Computed values

According to r2SCAN, PtGe3 in Cmce has a density of 9.81 g/cc, a decomposition energy (negative if stable) of 185 meV/atom, a cohesive energy of the solid of 4.40 eV atom⁻¹ and a density of states at the Fermi energy of 0.34 per eV per atom.
According to r2SCAN, monoclinic In₅As₃S₃ in No. 8 has a density of 4.81 g/cc, a decomposition energy (negative if stable) of 29 meV/atom and a cohesive energy of the solid of 3.20 eV atom⁻¹.
At the r2SCAN level, cubic HfPtZn₂ in No. 225 shows a density of 13.69 g/cc, a cohesive energy of the solid of 4.28 eV atom⁻¹ and a density of states at the Fermi energy of 0.308 per eV per atom.
According to r²SCAN+rVV10, orthorhombic Sr₂IrO₅ in No. 62 has a density of 6.97 g/cc, a decomposition energy (negative if stable) of 4 meV/atom and a cohesive energy of the solid of 5.34 eV atom⁻¹.
According to r2SCAN, orthorhombic YSc₂Si₄ in No. 71 has a density of 3.75 g/cc, a decomposition energy (negative if stable) of 1 meV/atom, a cohesive energy of the solid of 5.18 eV atom⁻¹ and a density of states at the Fermi energy of 0.28 per eV per atom.
According to r2SCAN, triclinic Y₃Pd(PO₄)₄ in No. 1 has a density of 4.53 g/cc, a decomposition energy (negative if stable) of 75 meV/atom and a cohesive energy of the solid of 5.91 eV atom⁻¹.
At the r²SCAN+rVV10 level, orthorhombic perovskite SrPbO₃ shows a density of 7.80 g/cc, a decomposition energy (negative if stable) of -36 meV/atom and a cohesive energy of the solid of 4.72 eV atom⁻¹. In experiments on it, the density is 7.828 g/cm³ (perovskite, from unit-cell volume).
At the r2SCAN level, CaY2S4 in Pnma shows a density of 3.46 g/cc, a decomposition energy (negative if stable) of -1 meV/atom and a cohesive energy of the solid of 5.59 eV atom⁻¹. In experiments on CaY2S4 (Pnma), the density is 3.48 g/cm³ (Yb3S4 type, low-temperature modification, X-ray).
At the r2SCAN level, Y4NiRh3 in Pmmm shows a density of 7.60 g/cc, a decomposition energy (negative if stable) of 18 meV/atom, a cohesive energy of the solid of 5.41 eV atom⁻¹ and a density of states at the Fermi energy of 0.54 per eV per atom.
At the rev-vdW-DF2 level, hexagonal Bi2Ge2Te5 in P-3m1 shows a density of 7.09 g/cc and a decomposition energy (negative if stable) of 8 meV/atom. In experiments on it, the density is 7.244 g/cm³ (trigonal, calculated from lattice parameters).
At the r²SCAN+rVV10 level, monoclinic SbTe₂Se₆ in No. 12 shows a density of 5.74 g/cc, a decomposition energy (negative if stable) of 35 meV/atom, a cohesive energy of the solid of 2.72 eV atom⁻¹ and a density of states at the Fermi energy of 0.29 per eV per atom.
At the r2SCAN level, hexagonal MoRu₃ in No. 194 shows a density of 11.86 g/cc, a decomposition energy (negative if stable) of -20 meV/atom, a cohesive energy of the solid of 6.18 eV atom⁻¹ and a density of states at the Fermi energy of 0.98 per eV per atom.
According to HSE06, KSmTe2 in R-3m has a density of 4.99 g/cc and a decomposition energy (negative if stable) of -141 meV/atom.
At the r2SCAN level, orthorhombic Y₄InS₂ in No. 63 shows a density of 5.04 g/cc, a decomposition energy (negative if stable) of 5 meV/atom, a cohesive energy of the solid of 5.07 eV atom⁻¹ and a density of states at the Fermi energy of 0.62 per eV per atom.
At the r2SCAN level, tetragonal Zr₂CdAl in No. 123 shows a density of 6.61 g/cc, a decomposition energy (negative if stable) of 17 meV/atom, a cohesive energy of the solid of 4.35 eV atom⁻¹ and a density of states at the Fermi energy of 0.71 per eV per atom.
At the r2SCAN level, tetragonal Cu₂CdSiSe₄ in No. 121 (without spin polarization) shows a density of 5.41 g/cc and a cohesive energy of the solid of 3.43 eV atom⁻¹.
According to r2SCAN, orthorhombic CdZnSb₂ in No. 19 has a density of 6.50 g/cc, a decomposition energy (negative if stable) of 22 meV/atom and a cohesive energy of the solid of 1.98 eV atom⁻¹.
At the r2SCAN level, rhombohedral Pd₁₂Cu₆Sb in No. 148 shows a density of 10.95 g/cc, a decomposition energy (negative if stable) of 32 meV/atom, a cohesive energy of the solid of 4.10 eV atom⁻¹ and a density of states at the Fermi energy of 0.59 per eV per atom.
At the r2SCAN level, orthorhombic ThMnAl in No. 74 shows a density of 8.33 g/cc, a decomposition energy (negative if stable) of -18 meV/atom, a cohesive energy of the solid of 4.55 eV atom⁻¹ and a density of states at the Fermi energy of 0.87 per eV per atom.
At the r2SCAN level, monoclinic Mg₇Pd₂Ga₂ in No. 12 shows a density of 4.24 g/cc, a decomposition energy (negative if stable) of 64 meV/atom, a cohesive energy of the solid of 2.67 eV atom⁻¹ and a density of states at the Fermi energy of 0.30 per eV per atom.
At the r2SCAN level, orthorhombic CaLaGa₂ in No. 38 shows a density of 4.85 g/cc, a decomposition energy (negative if stable) of 22 meV/atom, a cohesive energy of the solid of 3.54 eV atom⁻¹ and a density of states at the Fermi energy of 0.69 per eV per atom.
At the r2SCAN level, orthorhombic LuNiSi₂ in No. 63 shows a density of 7.81 g/cc, a decomposition energy (negative if stable) of -36 meV/atom, a cohesive energy of the solid of 5.39 eV atom⁻¹ and a density of states at the Fermi energy of 0.31 per eV per atom.
According to r²SCAN+U, triclinic LuY₇Cr₈Te₈O₄₈ in No. 2 has a density of 5.66 g/cc and a decomposition energy (negative if stable) of -1 meV/atom.
According to r2SCAN, cubic Ra₂HoNbO₆ in No. 225 has a density of 8.66 g/cc and a decomposition energy (negative if stable) of -79 meV/atom.
According to r2SCAN, tetragonal Ta₃Te₂ in No. 139 has a density of 11.47 g/cc, a decomposition energy (negative if stable) of 40 meV/atom, a cohesive energy of the solid of 5.96 eV atom⁻¹ and a density of states at the Fermi energy of 0.47 per eV per atom.
According to r2SCAN, monoclinic Ho₄Ge₅Si₂ in No. 10 has a density of 7.98 g/cc, a decomposition energy (negative if stable) of 28 meV/atom and a density of states at the Fermi energy of 0.27 per eV per atom.
At the r2SCAN level, orthorhombic Y₅Si₃N₉ in No. 64 shows a density of 5.06 g/cc, a decomposition energy (negative if stable) of 75 meV/atom and a cohesive energy of the solid of 6.20 eV atom⁻¹.
According to r²SCAN+rVV10, triclinic CdSnGeAsP in No. 1 has a density of 5.28 g/cc, a decomposition energy (negative if stable) of 38 meV/atom and a cohesive energy of the solid of 3.19 eV atom⁻¹.
At the r2SCAN level, tetragonal La₂HgO₂S₂ in No. 137 shows a density of 6.57 g/cc, a decomposition energy (negative if stable) of 22 meV/atom and a cohesive energy of the solid of 5.36 eV atom⁻¹.
According to r²SCAN+rVV10, hexagonal CsK₂ in No. 194 has a density of 1.30 g/cc and a cohesive energy of the solid of 0.88 eV atom⁻¹.
At the r2SCAN level, monoclinic Rb₂SiS₃ in No. 12 shows a density of 2.72 g/cc, a decomposition energy (negative if stable) of -40 meV/atom and a cohesive energy of the solid of 3.82 eV atom⁻¹.
According to r²SCAN+rVV10, tetragonal ZrAuGe₂ in No. 123 has a density of 10.18 g/cc, a cohesive energy of the solid of 4.86 eV atom⁻¹ and a density of states at the Fermi energy of 0.361 per eV per atom.